First-principles data

Within HSE06, as a correction to r2SCAN+rVV10, kesterite Cu2BeSnS4(100) surface is found to have a HSE06 ionization potential of 5.75 eV and an EA (HSE06, most stable surface) of 3.98 eV.
Within HSE06, as a correction to r2SCAN+rVV10, InAsTe3(010) surface in Cmc2_1 is found to have a HSE06 ionization potential of 5.29 eV and an E_vac − EC (HSE06) of 4.65 eV.
NiWO4(010) surface in P2/c was studied in HSE06, as a correction to r2SCAN+rVV10, where its HSE06 ionization potential equals 7.45 eV and its EA (HSE06, most stable surface) equals 3.53 eV.
TiSn3O8(001) surface in Immm was studied in HSE06, as a correction to r2SCAN+rVV10, where its HSE06 ionization potential equals 8.64 eV and its E_vac − EC (HSE06) equals 4.72 eV.
Within HSE06, as a correction to r2SCAN+rVV10, the (120) surface of Gd2WO6 in P212121 is found to have a HSE06 ionization potential of 7.79 eV and an EA (HSE06, most stable surface) of 2.84 eV.
Within HSE06, as a correction to r2SCAN+rVV10, rhombohedral Al4C3(11-20) surface is found to have a HSE06 ionization potential of 4.98 eV and an E_vac − EC (HSE06) of 2.85 eV.
The (110) surface of chalcopyrite CdSiAs2 in I-42d was studied in HSE06, as a correction to r2SCAN+rVV10, where its HSE06 ionization potential equals 5.30 eV and its EA (HSE06, most stable surface) equals 3.79 eV. In the lab, CdSiAs2 (chalcopyrite, I-42d) shows an electron affinity of 3.85 eV.
Within HSE06, as a correction to r2SCAN+rVV10, La2ZrO5(210) surface in Pnma is found to have a HSE06 ionization potential of 6.79 eV and an EA (HSE06, most stable surface) of 1.21 eV.